DFT results

PBEsol predicts that a 5-atom W cluster on the hydroxylated α-Al$_2$O$_3$(0001) surface (bridging OH density 15.3 nm⁻²) (unreacted with the surface) (remark: the same calculation in r2SCAN+rVV10 missed its lab check; may include a change of the surface itself; rests on an intact structure that is metastable against reacting with the surface) has an energy of the heaped or upright form less the flat-lying form of -4.39 eV.